Calculated properties

WC gives Sr2SnTiO6 in Fm-3m (remark: doubtful: it includes the strain energy of another functional's geometry) an energy relative to the P4/mmm structure of -11.66 meV/atom. r2SCAN gives a sheet of ZrSe2 (εyy = +6%, other strain components zero, y in-plane and ⊥ shortest lattice vector) an ionization potential of 5.9 eV.